ordered Hf0.5Zr0.5O2 [#7], silver-for-hafnium substitution (Ag_{Hf}), total magnetic moment 0 μB for q = -1 and 1 μB for q = -2 by hybrid DFT (HSE06) (remark: the host also self-traps holes; such energies were too low in their lab check) → vertical luminescence energy for valence-band hole capture, initial defect charge -2 0.77 eV, vertical valence-band-to-defect transition energy, initial charge -1 2.92 eV